At the HISS level, a N vacancy neighboring a Ge substitutional on Si in β-Si3N4 (N site with Si coordination number 3 and average bond distance 1.73 Å, supercell moment 1 μB for charge 0, 0 μB for charge -1, metastable atomic arrangement for charge -1) (remark: such barriers missed their lab check, and real ones can be far lower) shows a ΔE_b for electron capture, q = 0 (classical, from potential energy curves along the configuration coordinate) of 0.86 eV, a Marcus barrier for electron capture in charge state 0 of 0.69 eV, a classical hole capture barrier at charge -1 from the configuration coordinate diagram of 1.55 eV and a Marcus barrier for hole capture in charge state -1 of 1.10 eV.
According to r²SCAN, a Cu substitutional on Hf in ordered Hf0.5Zr0.5O2 (Pc) (N↑ − N↓ equivalent to 1 μB at q = -2 and 0 μB at q = -3) (remark: one vibration describes it poorly; such barriers missed their lab check, and real ones can be far lower) has a ΔE_b for electron capture, q = -2 (classical, from potential energy curves along the configuration coordinate) of 0.13 eV and a Marcus barrier for electron capture in charge state -2 of 0.01 eV.
At the HISS level, Ga on Si's site next to Pt on Si's site in diamond cubic Si (Fd-3m) (net spin 0 μB at charge +1 and 1 μB at charge 0) (remark: from an extrapolated curve; such barriers missed their lab check, and real ones can be far lower) shows a ΔE_b for electron capture, q = +1 (classical, from potential energy curves along the configuration coordinate) of 0.92 eV and a classical hole capture barrier at charge 0 from the configuration coordinate diagram of 0.27 eV.
According to r²SCAN, a vacancy of Hf in HfO2 (Pca21) (net spin 1 μB at charge -3 and 0 μB at charge -4, in a metastable form at charge -4) (remark: one charge is never the lowest (negative U); such barriers missed their lab check, and real ones can be far lower) has a ΔE_b for electron capture, q = -3 (classical, from potential energy curves along the configuration coordinate) of 0.85 eV, a Marcus barrier for electron capture in charge state -3 of 1.45 eV and a Marcus barrier for hole capture in charge state -4 of 0.00 eV.
At the DD-r2SCAN level, an Ag substitutional on Ga in beta-Ga2O3 (C2/m) (Ga site type: 6 × O at mean 2.00 Å, spin polarization 2 μB at q = 0 and 1 μB at q = -1) (remark: from an extrapolated curve; such barriers missed their lab check, and real ones can be far lower) shows a ΔE_b for electron capture, q = 0 (classical, from potential energy curves along the configuration coordinate) of 0.67 eV.
According to r²SCAN, a P substitutional on O in c-In2O3 (N↑ − N↓ equivalent to 1 μB at q = +2 and 0 μB at q = +1) (remark: it has rearranged away from the named sites; one charge is never the lowest (negative U); such barriers missed their lab check, and real ones can be far lower) has a ΔE_b for electron capture, q = +2 (classical, from potential energy curves along the configuration coordinate) of 0.00 eV and a Marcus barrier for electron capture in charge state +2 of 0.00 eV.
According to r²SCAN, a Se substitutional on O in InGaZnO4 (P2/m) (ordered-cation cell, O site, neighbours 1 Ga + 3 In, d_avg = 2.15 Å, M = 0 μB (q = +6), M = 1 μB (q = +5), metastable at q = +6) (remark: it has rearranged away from the named sites; the same atoms are lower as another defect; one charge is never the lowest (negative U); an unsure charge correction; one vibration describes it poorly; one charge would lose its carrier to a band; such barriers missed their lab check, and real ones can be far lower) has a classical hole capture barrier at charge +5 from the configuration coordinate diagram of 0.95 eV.
At the HSE06 level, a C substitutional on O in low quartz (SiO2) (N↑ − N↓ equivalent to 0 μB at q = +2 and 1 μB at q = +1) (remark: one charge is never the lowest (negative U); such barriers missed their lab check, and real ones can be far lower) shows a classical hole capture barrier at charge +1 from the configuration coordinate diagram of 0.09 eV and a Marcus barrier for hole capture in charge state +1 of 0.08 eV.
According to HISS, an Al vacancy in corundum (Al2O3) (N↑ − N↓ equivalent to 3 μB at q = +2 and 2 μB at q = +1) (remark: the same atoms are lower as another defect; such barriers missed their lab check, and real ones can be far lower) has a classical hole capture barrier at charge +1 from the configuration coordinate diagram of 0.02 eV and a Marcus barrier for hole capture in charge state +1 of 0.02 eV.
According to HISS, a Ga vacancy in cubic GaAs (N↑ − N↓ equivalent to 3 μB at q = 0 and 2 μB at q = -1) (remark: the spin is unsure; from an extrapolated curve; such barriers missed their lab check, and real ones can be far lower) has a ΔE_b for electron capture, q = 0 (classical, from potential energy curves along the configuration coordinate) of 0.81 eV and a classical hole capture barrier at charge -1 from the configuration coordinate diagram of 0.04 eV.
At the HISS level, Ti at a substitutional site in α-Ge (N↑ − N↓ equivalent to 0 μB at q = 0 and 1 μB at q = -1) (remark: such barriers missed their lab check, and real ones can be far lower) shows a classical hole capture barrier at charge -1 from the configuration coordinate diagram of 0.42 eV and a Marcus barrier for hole capture in charge state -1 of 0.45 eV.
At the DD-r2SCAN level, Ru on Zr's site in monoclinic ZrO2 (P21/c) (net spin 2 μB at charge 0 and 1 μB at charge -1) (remark: the host also self-traps holes; from an extrapolated curve; such barriers missed their lab check, and real ones can be far lower) shows a classical hole capture barrier at charge -1 from the configuration coordinate diagram of 1.59 eV.
At the DD-r2SCAN level, a Ga vacancy neighboring a Sc substitutional on Ga in alpha-GaN (N↑ − N↓ equivalent to 1 μB at q = -2 and 0 μB at q = -3) (remark: from an extrapolated curve; such barriers missed their lab check, and real ones can be far lower) shows a classical hole capture barrier at charge -3 from the configuration coordinate diagram of 1.81 eV.
At the r²SCAN level, a vacancy of C next to a vacancy of Si in 4H-SiC (P63mc) (on the hexagonal site of Si and the quasi-cubic site of C, net spin 1 μB at charge +1 and 2 μB at charge 0) (remark: the spin is unsure; may be a broken-symmetry spin state; such barriers missed their lab check, and real ones can be far lower) shows a classical hole capture barrier at charge 0 from the configuration coordinate diagram of 0.16 eV and a Marcus barrier for hole capture in charge state 0 of 0.15 eV.
At the r²SCAN level, a Pd substitutional on Si in zinc-blende Si0.5Ge0.5 (chemically ordered alloy, total spin moment of 0 μ_B in the 0 charge state and 1 μ_B in the -1 charge state) (remark: the same atoms are lower as another defect; the spin is unsure; the carrier changes its orbital on the way; from an extrapolated curve; such barriers missed their lab check, and real ones can be far lower) shows a classical hole capture barrier at charge -1 from the configuration coordinate diagram of 0.76 eV.